When a free-standing (010) film of 6 cation layers cut from antipolar orthorhombic (Pbca) ZrO2 (indexed on a 10.1 × 5.3 × 5.1 Å cell, at +3% biaxial strain, bare) is calculated with r2SCAN+rVV10 (remark: not checked against measurements; it may have no barrier to the lower form; only metastable), the diagonal component of the surface stress tensor along the 5.24 Å cell edge (tension positive) is -5.46 N/m, the in-plane surface stress normal to the 5.24 Å lattice vector (positive = tensile) is -3.67 N/m and the absolute off-diagonal component of the surface stress tensor, with one axis along the 5.24 Å cell edge is 1.21 N/m.